Computed values

Within r2SCAN+rVV10//rev-vdW-DF2, the reaction TiCpCl3* → TiCl3* + (Cp)* on Al-terminated γ-TiAl(110) (remark: the same calculation in rev-vdW-DF2 missed its lab check; the energy of spin polarization is rev-vdW-DF2's; DFT didn't follow the whole path; the saddle is mainly another motion than the bond's breaking; the slab's lower magnetic state isn't used) is found to have an activation energy (Ea) relative to the adsorbed reactant state of 1.10 eV and a saddle-point energy with respect to the gaseous reactant of 0.19 eV.
XeF2 adsorbed on 4H-SiC(0001), with one OH on each top Si atom (coverage 1.02 per nm², intact) was studied in RPBE-D3//r2SCAN+rVV10 (remark: not checked against measurements; an idealized termination), where its E_ads (negative for stable adsorption) equals -0.23 eV.
An In atom (neighbours O at 2.12, 2.16, 2.18, 2.22 and 2.33 Å; nearest metal Ga at 2.97 Å; 5.89 Å from the defect) at an O vacancy (charge +1; the missing O was bonded to 1 Ga and 2 Zn; nearest metals Ga at 1.8 Å, Zn at 1.9 Å, Zn at 2.2 Å, Zn at 3.2 Å and Zn at 3.5 Å) in low-density a-InGaZnO4 model with ρ = 5.53 g·cm⁻³ was studied in LAK on r2SCAN geometries (remark: not checked against measurements; a learned potential made the glass; the isotropic part lacks core polarization; this form is never the stable one in HSE06), where its ¹¹⁵In hyperfine tensor average (Axx + Ayy + Azz)/3 equals 600 MHz, its ¹¹⁵In hyperfine coupling tensor principal component (smallest in magnitude) equals 566 MHz, its principal value of A(¹¹⁵In) with the second-largest magnitude equals 567 MHz and its strongest principal hyperfine coupling to the indium-115 nucleus equals 666 MHz.
Within r2SCAN-D4//ωB97X-D3(BJ), gaseous Mg(EtCp)2 (name: bis(ethylcyclopentadienyl)magnesium) (remark: not checked against measurements) is found to have a vertical ionization potential of 7.32 eV and a first adiabatic ionization energy of 7.24 eV.
Within PBEsol in Quantum ESPRESSO on r2SCAN+rVV10 geometries, ferroelectric orthorhombic (Pca2_1) HfO2(001) sandwiched between short-circuited Si-terminated NiSi2(001) electrodes (single-domain film of 8 cation layers, abrupt interfaces, fluorite NiSi2 coherently strained to the film, cubic fluorite as the polarization reference) (remark: not checked against measurements; the electrode is strained by up to 6.7%; an electrode reconstructed) is found to have an E⊥ in the film (normal to the film plane, negative if opposing P) of -1.1 MV/cm.
lone sodium atom on a free-standing one-layer 1T-ZrS2 membrane with one missing S atom in the top face (TS for passing through the sheet) was studied in r2SCAN+rVV10, where its energy penalty for distorting the sheet equals 3.07 eV.
HI adsorbed on Si-terminated IrSi(011) (axes b < a < c) was studied in rev-vdW-DF2 (remark: this method missed its lab check on binding energies; some starts fell apart, so it may be short-lived), where its adsorption free energy in the harmonic approximation at 200 °C and 10 Pa equals 0.63 eV, its adsorption free energy in the harmonic approximation at 300 °C and 10 Pa equals 0.84 eV and its adsorption free energy in the harmonic approximation at 400 °C and 10 Pa equals 1.06 eV.
Interstitial H next to interstitial O in alpha-Al2O3 in R-3c (charge -1, C1 symmetry) was studied in PBEsol at r2SCAN's lattice, where its length of the H–O bond at the defect center in a supercell of 80 lattice sites with single-k-point sampling equals 1.026 Å, its H···O distance from the defect's H to the nearest acceptor it faces (80-site supercell, single k-point) equals 1.331 Å and its mean O–Al distance over 3 neighbors of the defect O atom in a 80-site cell with one k-point equals 1.872 Å.
Within rev-vdW-DF2, the reaction Ti(NH2)I* → Ti(HI)(NH)* on N/Ti-terminated TiN(100) (remark: this method puts whole depositions too far uphill) is found to have a ΔE_rxn (species adsorbed separately) of 2.66 eV.
Within rev-vdW-DF2, CHCHCHCC adsorbed on Ni-terminated δ-Ni2Si(100) (axes b < a < c) is found to have a nearest surface Si distance from adsorbate C of 1.81 Å, a nearest surface Ni distance from adsorbate C of 1.95 Å, a longest C-C bond length in the adsorbate of 1.43 Å and a longest intra-adsorbate C-H bond length of 1.10 Å.
Within HSE, an adatom of Al on free-standing monolayer GaS (remark: the defect holds the carrier little better than the perfect sheet does; such values missed their lab check) is found to have a double donor level (2+/+) above Ev of -0.48 eV, a double donor level (2+/+) below Ec of 3.72 eV and a CTL (+2/+1) w.r.t. vacuum of -7.25 eV.
Within a collision-limit estimate on ωB97M-V//PBE0-D3(BJ), the gas-phase reaction GaMe2(nPr) → GaMe2 + nPr (remark: not checked against measurements) is found to have a log10 of an upper bound on the high-pressure rate constant in s⁻¹ at 200 °C of -13.7, a log10 of an upper bound on the high-pressure rate constant in s⁻¹ at 300 °C of -8.0 and a log10 of an upper bound on the high-pressure rate constant in s⁻¹ at 400 °C of -3.9.
The point defect Si_{i} in α-quartz SiO2 (q = +2, point group C1) was studied in r²SCAN (remark: further local modes may be missing), where its minimum Si-O bond distance at the defect site equals 1.615 Å and its net spin magnetic moment equals 0 Bohr magnetons.
Within RPBE ΔSCF on r2SCAN+rVV10 geometries, a C atom (in CO; bonded to O, and to 3 W of the surface) of reacted Mo(CO)6 (split into C5MoO5 (on W) and CO (on W)) on bare W(110) (coverage 0.88 per nm²) (remark: its lab check passed, but had no case like this; other products may be lower) is found to have a C 1s binding energy (referenced to the Fermi level, calibrated to one measured line) of 285.16 eV.
An F atom (bonded to S; one of 5 alike) of intact adsorbed SF6 on clean (-111) face of HfO2 in the monoclinic phase (at a coverage of 0.76/nm²) was studied in r2SCAN on r2SCAN+rVV10 geometries, where its Bader atomic charge q(F) in the electronic ground state equals -0.67 e and its initial-state F 1s CLS range over like atoms (max − min) equals 0.14 eV.
e + Nb(SH)3 → SH + Nb(SH)2+ + 2e (dissociative ionization, gas phase) was studied in r2SCAN-D4//ωB97X-D3(BJ) (remark: not checked against measurements; the neutral has a lower form), where its thermochemical threshold at 0 K equals 10.80 eV.